Calculated properties

We ran HSE06 on a film, in (10-10) orientation, of Sn2Pd6Si (approximately 12 Å thick, indexed in the unit cell of the ordered structure) and found that its density of states within about 0.2 eV of the Fermi level is 0.239 states/eV per atom.
We ran PBEsol on a Mn-on-Sc substitution (site 2 of 2) in Sc4Ba3O9 (space group R-3m) (on 1 of 12 sublattice sites) and found that its substitution energy is 4.92 eV.
When the (100) surface of CoCrAs2 (space group Pmn21) (6.9 Å film) is calculated with PBEsol, the magnetic moment is 0.57 μB per atom.
We ran r²SCAN+SOC on HfTi5In6 (space group Immm) and found that its formation energy is -0.26 eV per atom.